Calculated properties

Li<sub>2</sub>C<sub>2</sub> in Immm
functional: r²SCAN
r.m.s. amplitude of vibration of lithium parallel to the a axis at 298 K: 0.131 angstrom
root mean square displacement (RMSD) of Li along the crystallographic b axis at 298 K: 0.116 angstrom
r.m.s. amplitude of thermal vibration of Li along the c-axis at T = 298 K: 0.114 angstrom
r.m.s. amplitude of vibration of carbon parallel to the a axis at 298 K: 0.109 angstrom
root mean square displacement (RMSD) of C along the crystallographic b axis at 298 K: 0.093 angstrom
r.m.s. amplitude of thermal vibration of C along the c-axis at T = 298 K: 0.118 angstrom

Li<sub>5</sub>NbO<sub>5</sub> in C2/c
functional: r²SCAN
r.m.s. amplitude of vibration of lithium parallel to the a axis at 298 K: 0.106 angstrom
root mean square displacement (RMSD) of Li along the crystallographic b axis at 298 K: 0.117 angstrom
r.m.s. amplitude of thermal vibration of Li along the c-axis at T = 298 K: 0.106 angstrom
r.m.s. amplitude of vibration of niobium parallel to the a axis at 298 K: 0.066 angstrom
root mean square displacement (RMSD) of Nb along the crystallographic b axis at 298 K: 0.066 angstrom
r.m.s. amplitude of thermal vibration of Nb along the c-axis at T = 298 K: 0.066 angstrom